Carbon on the oxygen site (C_O) in β-Ga2O3 (O site in a shell of 3 Ga, mean radius 1.91 Å, charge states +4 and +3 with net moments of 0 μB and 1 μB respectively, the +4 state being metastable) was studied in r²SCAN + one-dimensional multiphonon theory with HSE06 coupling (remark: it has rearranged away from the named sites; one charge is never the lowest (negative U); an unsure charge correction; from an extrapolated curve; near or past the s-wave limit, so it only shows fast capture; such values missed their lab check badly, and real capture can be far faster), where its direct multiphonon capture cross-section at 300 K (electron capture at charge +4) equals 3.2e-13 cm².
Interstitial hydrogen (H_i) in diamond-cubic Ge (μ_tot(q = 0) = 1 μB, μ_tot(q = -1) = 0 μB, q = 0 in a metastable atomic configuration) was studied in HSE06 + one-dimensional multiphonon theory (remark: one charge is never the lowest (negative U); from an extrapolated curve; near or past the s-wave limit, so it only shows fast capture; such values missed their lab check badly, and real capture can be far faster), where its direct multiphonon capture cross-section at 300 K (hole capture at charge -1) equals 2.2e-13 cm², its direct multiphonon capture cross-section at 150 K (hole capture at charge -1) equals 5.4e-13 cm², its direct multiphonon capture cross-section at 450 K (hole capture at charge -1) equals 1.3e-13 cm², its direct multiphonon capture coefficient at 300 K (hole capture at charge -1) equals 4.1e-06 cm³/s and its activation energy of the capture cross-section near 300 K (hole capture at charge -1) equals -0.03 eV.
Within HSE06 + one-dimensional multiphonon theory, interstitial B in 4H-SiC (P63mc) (net spin 0 μB at charge +3 and 1 μB at charge +2, in a metastable form at charge +2) (remark: one vibration describes it poorly; the repulsion is overstated; such values missed their lab check badly, and real capture can be far faster) is found to have a direct multiphonon capture cross-section at 300 K (hole capture at charge +2) of 1.8e-21 cm², a direct multiphonon capture cross-section at 150 K (hole capture at charge +2) of 4.5e-23 cm², a direct multiphonon capture cross-section at 450 K (hole capture at charge +2) of 1.3e-20 cm², a direct multiphonon capture coefficient at 300 K (hole capture at charge +2) of 1.6e-14 cm³/s and an activation energy of the capture cross-section near 300 K (hole capture at charge +2) of 0.13 eV.
Osmium on the gallium site (Os_Ga) in InGaZnO4 (#10) (ordered cation arrangement, net magnetization 2 μB (q = +3), 1 μB (q = +2)) was studied in HSE06 + one-dimensional multiphonon theory (remark: the carrier changes its orbital on the way; from an extrapolated curve; other routes probably dominate; such values missed their lab check badly, and real capture can be far faster), where its direct multiphonon capture cross-section at 300 K (electron capture at charge +3) equals 6.3e-18 cm², its direct multiphonon capture cross-section at 150 K (electron capture at charge +3) equals 2.2e-18 cm², its direct multiphonon capture cross-section at 450 K (electron capture at charge +3) equals 1.7e-17 cm², its direct multiphonon capture coefficient at 300 K (electron capture at charge +3) equals 1.5e-10 cm³/s and its activation energy of the capture cross-section near 300 K (electron capture at charge +3) equals 0.06 eV.
Interstitial titanium (Ti_i) in m-HfO2 (total magnetic moment 1 μB for q = +1 and 0 μB for q = 0) was studied in HISS + one-dimensional multiphonon theory with HSE06 coupling (remark: the spin is unsure; near or past the s-wave limit, so it only shows fast capture; such values missed their lab check badly, and real capture can be far faster), where its direct multiphonon capture cross-section at 300 K (electron capture at charge +1) equals 7.9e-13 cm².
Germanium on the nitrogen site (Ge_N) in wurtzite GaN (μ_tot(q = +5) = 0 μB, μ_tot(q = +4) = 1 μB, q = +5 in a metastable atomic configuration) was studied in HISS + one-dimensional multiphonon theory with HSE06 coupling (remark: it has rearranged away from the named sites; the same atoms are lower as another defect; one charge is never the lowest (negative U); an unsure charge correction; the repulsion is overstated; such values missed their lab check badly, and real capture can be far faster), where its direct multiphonon capture cross-section at 300 K (hole capture at charge +4) equals 1.7e-24 cm².
Within r²SCAN + one-dimensional multiphonon theory with HSE06 coupling, a substitutional yttrium dopant (Y_Si) in c-Si (total magnetic moment 1 μB for q = 0 and 0 μB for q = -1) (remark: from an extrapolated curve; such values missed their lab check badly, and real capture can be far faster) is found to have a direct multiphonon capture cross-section at 300 K (electron capture at charge 0) of 2.8e-16 cm².
Interstitial H in β-Si3N4 (P63/m) (net spin 1 μB at charge 0 and 0 μB at charge -1, in a metastable form at charge 0) was studied in HISS + one-dimensional multiphonon theory with HSE06 coupling (remark: one charge is never the lowest (negative U); such values missed their lab check badly, and real capture can be far faster), where its direct multiphonon capture cross-section at 300 K (electron capture at charge 0) equals 1.3e-20 cm².